Simulation summary

RbGeSbTe3 (P21/m), antimony-121 Mössbauer spectra | r2SCAN+rVV10 | Sb Mössbauer shift δ (w.r.t. InSb) -7.00 mm/s | signed quadrupole coupling constant (QCC) of Sb -1.04 mm/s | zz component of the Sb electric-field-gradient tensor in its principal axis system 2.38 ×10²¹ V/m² | (Vxx − Vyy)/Vzz at the Sb site 0.81
C12H13B2N (P-1) | HSE06 | calculated minimum vertical gap between the valence and conduction bands 3.42 eV | calculated fundamental gap including spin–orbit effects 3.36 eV
PtY2Se (R-3m) | r2SCAN | 4d-projected electron count per Y site in the occupied bands 1.9 | band center ε_4d − EF of occupied Y states -3.01 eV | 5d-projected electron count per Pt site in the occupied bands 9.0 | band center ε_5d − EF of occupied Pt states -3.62 eV | 4p-projected electron count per Se site in the occupied bands 4.7 | band center ε_4p − EF of occupied Se states -4.08 eV
GaZn3Hf4 (Pmmm) | r2SCAN | ε′(633 nm) 0.21 | imaginary dielectric function ε2(633 nm) 19